Compound, Method, Remark, Activation barrier from the adsorbed reactant [eV]
breakdown of CNH already adsorbed on Al/Sc-terminated Al3Sc(111) into NH* and adsorbed C, RPBE//rev-vdW-DF2, -, 0.37
the reaction BBB* → B2* + B* on Al-terminated RuAl(100), optB88-vdW//rev-vdW-DF2, the same calculation in rev-vdW-DF2 missed its lab check; the saddle has no imaginary mode on a rigid slab, 1.91